Task: estimate the WC result for Ca5Au4Al intermetallic (#123).
Answer: average DOS within approximately ±0.2 eV of the Fermi level 0.677 states/eV per atom